Simulation summary

Formula & Case & Functional & Remark & Result \\
\hline
amorphous InGaZnO_x (In/Ga/Zn molar ratio 5/1/6) & In atom (neighbours O at 2.05, 2.08, 2.12, 2.25 and 2.47 Å; nearest metal Zn at 2.94 Å; 6.4 Å from the defect) at an O vacancy holding one H (charge 0; as H on metal; the missing O was bonded to 3 In and 1 Zn; nearest metals Zn at 1.9 Å, In at 2.5 Å, Zn at 2.6 Å, In at 2.6 Å and In at 2.8 Å) & DFT-r2SCAN & a learned potential made the glass; the structure isn't a minimum in HSE06; it may ionize in a larger cell; this form is never the stable one in HSE06 & l = 0 component of the spin population in the atom's PAW augmentation sphere 0.004 electrons; l = 1 projected spin population in the atom's PAW augmentation sphere 0.000 electrons; d component of the site-projected spin magnetisation (PAW sphere) 0.000 electrons \\
a-HfO$_{2}$ with 6.7 F/nm² & reaction Hf* + 4 F* + 2 H2(g) → Hf vacancy + HfH2F2(g) + 2 HF(g) at a top Hf atom (originally bonded to 5 F and 1 O), 1.19 nm² surface cell & HSE06-D3(BJ)//r²SCAN+rVV10 & r2SCAN+rVV10 missed its lab check on which materials etch; one patch of a glass that a learned potential made; the surface is metastable, as it has a lower form & total reaction energy per atom removed 8.08 eV \\
hydrogen-passivated silicon (001) 2×1 surface having SB steps without rebonded edge atoms & reaction AsH3(g) + H* → AsH2* + H2(g) (exchange with a surface group; the two bonds swap partners) at a surface Si atom at a step's edge, 4.73 nm² surface cell & ωB97M-V//r²SCAN+rVV10 with a CCSD(T) cluster correction & not checked against measurements & ΔE‡ (from the adsorbed state) 2.39 eV; ΔE‡ measured from the infinitely separated reactants 2.12 eV; barrier for the back reaction of the adsorbed products 2.46 eV; energetic span δE, max(E$_{j}$ − E$_{i}$) with state j after state i, desorption included 2.39 eV \\
reduced-density amorphous InGaZnO$_{4}$ (ρ = 4.75 g cm⁻³) & O atom (neighbours Zn at 1.98 Å (which has 4 O), Zn at 1.99 Å (4 O), Zn at 2.02 Å (4 O), In at 2.07 Å (5 O)), no defects, quench #5 & DFT-r2SCAN & not checked against measurements; a learned potential made the glass & ΔE$_{B}$(O 1s, initial state) with respect to the pristine-film O average 0.40 eV \\
the reaction Mo(CH2CHCHCH2)(CH2CHCCH2)* → Mo(CH2CHCHCH2)* + CH2CHCCH2* on Mo(110) & - & optB88-vdW//rev-vdW-DF2 & this method puts whole depositions too far uphill & surface reaction energy ΔE, each adsorbate in its own cell -0.34 eV \\
clean Cu(111) surface & reaction RuO4 → RuO3* + O* at a full inhibitor layer of 1-hexyne (bound by BuCCH → C6H9* + ½ H2; 6.1 per nm²), less one molecule per cell,, 1.48 nm² supercell & r²SCAN+rVV10 & not checked against measurements & reaction energy from the separated reactants to the adsorbed products -3.37 eV \\
the gas-phase dissociation TeO3⁻ → TeO2 + O⁻ & - & ωB97M-V//ωB97X-D3(BJ) & not checked against measurements & ΔE$_{diss}$(0 K) 4.16 eV \\
single interstitial Ru atom in a-W$_{64}$B$_{20}$N$_{16}$ & initially placed in the largest voids and relaxed, averaged over sites & RPBE on r²SCAN geometries & not checked against measurements; a learned potential made the glass & solution energy relative to bulk Ru 0.67 eV \\
the gas-phase dissociation MgMeCl⁻ → MgMe⁻ + Cl & - & ωB97M-V//ωB97X-D3(BJ) & not checked against measurements & ΔE$_{diss}$(0 K) 4.49 eV \\
the gas-phase reaction SbH2Cl → SbH + HCl & - & transition-state theory on r²SCAN-D4//ωB97M-V & not checked against measurements; the program warned about an electronic state; the products need a change of spin & base-10 logarithm of the high-pressure limiting rate constant (in s⁻¹) at 200 °C -8.4; base-10 logarithm of the high-pressure limiting rate constant (in s⁻¹) at 300 °C -4.5; base-10 logarithm of the high-pressure limiting rate constant (in s⁻¹) at 400 °C -1.8 \\
wurtzite AlN alloyed with Zn and Sn at 4.17% and 4.17% of the cation sites, respectively & stress-free, Al$_{44}$Zn$_{2}$Sn$_{2}$N$_{48}$ SQS supercell, one configuration & DFT (LDA) & - & longitudinal acoustic velocity along c (open circuit) 10.30 km s⁻¹ \\
anatase TiO2 with 1 Mg for Ti and 2 Ta for Ti in 8 formula units & lowest arrangement found, stress-free, space group Cm, the ideal anatase cell's axes a ≤ b & PBEsol on r²SCAN+rVV10 geometries & this method missed its lab check & ε$_{∞}$ along a 5.98; high-frequency dielectric constant along b 5.96; ε$_{∞}$ along c 5.41 \\